DFT results

Q: What does r²SCAN give for the intermetallic BaPdAl (101) surface [I41md, No. 109]?
A: The γ_surf is 0.62 J m-2.

Q: What does VASP (PBEsol) give for the Σ5(210) symmetric tilt grain boundary of Fe doped with Hf?
A: The GB segregation energy is -1.16 eV per solute, the segregation energy of the least favorably bound solute is -1.16 eV and the grain boundary expansion is 1.06 Å.